DFT results

Within r²SCAN+D4, rhombohedral BiI3 (space group R-3) is found to have a unit-cell parameter a of 7.610 angstrom and a unit-cell parameter c of 21.130 angstrom. Measurements on it find a = 7.5, c = 20.68 Å (BiI3 type).